DFT results

| Compound | Space group | System | Functional | Surface energy σ [J/m²] |
|---|---|---|---|---|
| Ti2Ga3 | P4/m | (110) surface, 4.4 Å film | PBEsol | 2.2 |